{"compound": "trigonal RhNi3Se8", "space_group": "P-3m1", "system": "free-standing 2D crystal, 2-layer-thick film", "method": "r²SCAN+D3(BJ)", "energy of cleavage [J/m2]": 0.68}
{"compound": "cubic Sr2Rh", "space_group": "Fm-3m", "system": "(3 1 1) surface plane, thickness t = 10.9 Å", "method": "optB88-vdW", "remark": "doubtful: the cells may differ in a second way, such as a distortion that only some of them made, so their differences needn't come from the stated change", "density of electronic states g(E) within roughly 0.2 eV on either side of the Fermi level [states/eV per atom]": 0.688}
{"compound": "trigonal W5MoN6", "space_group": "P3m1", "method": "AM05", "density of electronic states g(E) within roughly 0.4 eV on either side of the Fermi level [states/eV per atom]": 0.669}
{"compound": "orthorhombic Ga2AlPAs2", "space_group": "Imm2", "method": "r²SCAN+D3(BJ)", "calculated minimum direct band gap [eV]": 1.653}
{"compound": "monoclinic CaCu8Zn4", "space_group": "C2/m", "system": "Hg_Zn, 1/8 substitution", "method": "MACE-MPA-0 (machine-learned potential)", "substitutional energy [eV]": 0.74}
{"compound": "WSTe", "system": "Nb_W (6-fold site) in a sheet, 1/12 substitution", "method": "r²SCAN+D3(BJ)", "substitutional energy [eV]": -1.13}
{"compound": "tetragonal Fr3LuF6", "space_group": "I4/m", "method": "RS-DDH", "calculated largest eigenvalue gap in the neighborhood of the Fermi level [eV]": 9.535, "calculated occupied-unoccupied gap [eV]": 9.535}
{"compound": "orthorhombic InAlN2", "space_group": "Pna21", "system": "(1 0 0) surface plane, thickness t = 8.6 Å", "method": "optB88-vdW", "remark": "doubtful: it includes the strain energy of another functional's geometry", "surface energy [J/m2]": 1.91}